HSE06 on r²SCAN geometries run on amorphous form of Ga2O3, Ga atom (neighbours O at 1.83, 1.87, 1.87 and 1.88 Å; nearest metal Ga at 2.97 Å; 4.08 Å from the defect) at an O vacancy with one H 3.4 Å away (charge 0; as H on metal; the missing O was bonded to 3 Ga; the metals nearest to the vacant site are Ga at 2.2 Å, Ga at 2.4 Å, Ga at 2.6 Å, Ga at 3.1 Å and Ga at 3.3 Å) (remark: not checked against measurements; a learned potential made the glass; this method's Ga and In couplings were 30 to 70% too small in two measured radicals; the isotropic part lacks core polarization; this form is never the stable one in HSE06) finished: isotropic ⁶⁹Ga hyperfine coupling = 36.8 MHz, principal ⁶⁹Ga hyperfine value (smallest in size) = 34.3 MHz, principal ⁶⁹Ga hyperfine value (middle in size) = 34.7 MHz, principal ⁶⁹Ga hyperfine value (largest in size) = 41.5 MHz
ωB97M-V//ωB97X-D3(BJ) run on protolytic elimination of HBr from Ta(OH)2Br3 + H2O to form Ta(OH)3Br2 in the gas phase finished: Eckart tunneling factor at the highest transition state (100 °C) = 1, Eckart tunneling factor at the highest transition state (200 °C) = 1, Eckart tunneling factor at the highest transition state (300 °C) = 1, Eckart tunneling factor at the highest transition state (400 °C) = 1
optB86b-vdW on r²SCAN geometries run on Ta2N (P-31m), vacancy-assisted Sc migration, on the Ta sublattice, in a pair with one Ta vacancy (remark: not checked against measurements) finished: solute-vacancy binding energy (positive if they attract) = -0.01 eV
r²SCAN+rVV10 run on rs-AlN with 16.7 cation% In and 16.7 cation% Gd, unstressed, disorder represented by a single Al32In8Gd8N48 quasirandom cell finished: effective coordination number of Al = 4.9, mean bond length of Al = 2.022 Å, effective coordination number of Gd = 5.7, mean bond length of Gd = 2.357 Å, effective coordination number of In = 5.3, mean bond length of In = 2.250 Å
PBEsol on r²SCAN+rVV10 geometries run on freestanding HfO2 membrane with (100) faces and 6 cation layers, derived from the antipolar orthorhombic Pbca polymorph, Miller indices referred to a 10.0 × 5.2 × 5.0 Å cell, 1 NH3 adsorbed per 26 Å² surface cell on each side (remark: not checked against measurements; the bare film is only metastable) finished: energy change from the bare film (per NH3 taken up, negative if favorable) = -1.590 eV
r²SCAN+rVV10 run on uncovered (111) face of copper, C atom (bonded to 3 H and C) of intact adsorbed BuPO3H2, surface coverage 0.67 nm⁻² finished: shortest bond length C-H = 1.09 Å, longest bond length C-H = 1.10 Å, bond length C-C = 1.52 Å, height above the adsorbate-free surface's top heavy atom = 3.6 Å
ωB97X-D3(BJ) run on transition state of the gas-phase protolysis Ru(CH2CHCH2)2(cod) + CH3OH → Ru(CH2CHCH2)(CH3O)(cod) + CH3CHCH2, singlet path; cod: 1,5-cyclooctadiene finished: H-C distance (forming bond) = 1.31 Å, H-C Mayer bond order (forming bond) = 0.63
DD-PBE0 on HSE06 geometries run on sinoite (Si2N2O), B–P defect pair (B_{Si}–P_{Si}), charge +1, spin 1/2, about C1 symmetry, nucleus: O with 2 Si at 1.61 to 1.65 Å, 2.69 Å from the atom with the most spin (remark: not fully relaxed) finished: isotropic ¹⁷O hyperfine coupling a = -12.9 MHz, axial ¹⁷O hyperfine coupling b (A∥ = a + 2b) = -3.98 MHz, quadrupole coupling eQVzz/h of ¹⁷O = -5.45 MHz, net spin on the atom (in its Voronoi cell) = 0.021 electrons
ωB97M-V//ωB97X-D3(BJ) run on gaseous BMe2Ph, name: dimethyl(phenyl)borane (remark: not checked against measurements; more diffuse functions might bind the anion more) finished: adiabatic electron affinity = 0.03 eV, anion vertical detachment energy = 0.18 eV
DFT-PBEsol run on diffusion of the Si self-interstitial along the (112)[1-10] symmetric tilt grain boundary in C11b WSi2 (remark: not checked against measurements) finished: migration barrier in the easiest direction minus the bulk's, plus the segregation energy = -3.75 eV
RPBE run on N diffusion along the Σ9 (114)[1-10] symmetric tilt grain boundary in bcc Mo (remark: the same calculation in r2SCAN missed its lab check) finished: segregation energy from its most stable site in bulk Mo (negative if bound) = -2.03 eV
optB88-vdW on rev-vdW-DF2 geometries run on bare CoSi2(111), ending in a Si-Co-Si trilayer, ordered monolayer of the amine C10H6F17N (R-NH2 → RNH2*, R = 1H,1H,2H,2H-perfluorodecyl), 1-molecule cell, 2.73 molecules/nm² (remark: this kind of calculation missed its lab check; such changes were mostly too negative; noisy by about 0.05 eV) finished: change in work function on coating = -1.49 eV
r²SCAN molecular dynamics run on InGaZnO4, O primary knock-on atom (PKA), layered, Ga/Zn-ordered structure, axes b < a < c, bonded to 1 Ga and 3 In, 182-atom cell at 0 K, kicked along [-1 0.76 0.51], 20° from pointing at a bonded neighbour, on a line that passes 0.8 Å from the In atom 2.1 Å ahead, one trajectory after a recoil of 29.7 eV (remark: may be off, as a trajectory didn't conserve energy well) finished: distance of the struck atom from its site (at 2.97 fs) = 0.55 Å, distance of the struck atom from its site (at 4.17 fs) = 0.76 Å, distance of the struck atom from its site (at 5.41 fs) = 0.95 Å, distance of the struck atom from its site (at 8.31 fs) = 1.20 Å, distance of the struck atom from its site (at 12.78 fs) = 1.37 Å, distance of the struck atom from its site (at 19.18 fs) = 1.71 Å
LAK on r²SCAN geometries run on amorphous In-Ga oxide (In:Ga = 3:1), In atom (bonded to 6 O; to 7 O without the defect; 2.42 Å from the defect) at an O vacancy (charge 0; the missing O was bonded to 4 In; nearest metals In at 1.8 Å, In at 2.0 Å, In at 2.4 Å, In at 2.6 Å and In at 3.3 Å) (remark: such values missed their lab check, which had only other elements; a learned potential made the glass; it may ionize in a larger cell) finished: quadrupole coupling C_Q of ¹¹⁵In = -181 MHz
DFT (r2SCAN) run on amorphous In-Zn oxide (In:Zn = 1:5), Zn atom (with a share of the trapped electrons; neighbours O at 1.99, 2.02 and 2.05 Å; nearest metal In at 2.74 Å; 3.77 Å from the defect) at interstitial H (charge -1; as a hydroxyl; nearest metals Zn at 2.4 Å, Zn at 2.5 Å, Zn at 2.7 Å, Zn at 2.8 Å and In at 2.8 Å) (remark: not checked against measurements; a learned potential made the glass; it may ionize in a larger cell; metals trap two of the electrons, and in HSE06 such forms are almost never as stable as charge +1; includes a lasting rearrangement of the glass; without the cell's charged background, about 0.2 eV higher per unit of positive charge; with the core hole its sign may differ) finished: initial-state Zn 1s binding-energy shift (relative to its element's mean in the defect-free film) = 0.75 eV, initial-state Zn 1s binding-energy shift (relative to the same atom without the defect) = 0.54 eV
r²SCAN molecular dynamics run on rearranged form of fluorinated wurtzite ZnO(10-10), with F, recoil ejection of O from the surface, O atom 1.73 Å below the topmost atom, with 3 O-Zn bonds to the surface, 7.284 eV recoil along the outward surface normal, 1.34 nm² cell, 0 K, single trajectory finished: force pulling the O back (at 5.88 fs) = 3.52 eV/Å, force pulling the O back (at 12.64 fs) = 4.90 eV/Å, force pulling the O back (at 20.09 fs) = 3.48 eV/Å, force pulling the O back (at 32.65 fs) = 1.20 eV/Å, force pulling the O back (at 49 fs) = 0.65 eV/Å, force pulling the O back (at 70 fs) = 0.24 eV/Å